Calculated properties

Pca2_1 ZrO₂ (011) slab in vacuum (8 cation layers), polar axis: c, biaxial strain: +1.5%, adsorbates: none, face labels: by as-cut polarization by r2SCAN+rVV10 (remark: not checked against measurements; the film left that phase as it relaxed, and what it became depends on the search) → spacing between cation layers 7 and 8 (counted from the polarization's positive face) 1.077 Å
Pca2_1 Hf₀.₅Zr₀.₅O₂ (011) slab in vacuum (8 cation layers), polar axis along c, alternating Hf and Zr planes, 3 H₂O adsorbed on each surface and 1 H⁺ transferred from the positive to the negative surface per 37 Å² cell by r2SCAN+rVV10 (remark: not checked against measurements) → spacing between cation layers 7 and 8 (counted from the polarization's positive face) 1.714 Å